At the GGA-PBE level, a (100) slab of matlockite (ClFPb) in P4/nmm (4.1 Å film) shows an ionization energy of 7.24 eV.
According to CHGNet 0.3.0 (machine-learned potential), rhombohedral Cu5NiO8 in R-3m has a bulk modulus of 143 GPa.